When Bi on Al's site in wurtzite AlN (space group P63mc) is calculated with HSE06 hybrid DFT, the shortest Bi–N bond length, q = -1 is 2.23 angstrom, the magnitude of the Bi displacement from its lattice site for defect charge -1 is 0.27 angstrom, the shortest Bi–N bond length, q = -2 is 2.25 angstrom and the magnitude of the Bi displacement from its lattice site for defect charge -2 is 0.39 angstrom.
We ran DD-RSH-CAM on Bi on Al's site in InAl7N8 (space group Cm) (an ordered alloy, on the 2a site with 4 N neighbours at a mean 1.91 Å) and found that its shortest Bi–N bond length, q = +2 is 2.07 angstrom, its magnitude of the Bi displacement from its lattice site for defect charge +2 is 0.01 angstrom, its shortest Bi–N bond length, q = +1 is 2.15 angstrom, its magnitude of the Bi displacement from its lattice site for defect charge +1 is 0.04 angstrom, its shortest Bi–N bond length, q = 0 is 2.20 angstrom and its magnitude of the Bi displacement from its lattice site for defect charge 0 is 0.12 angstrom.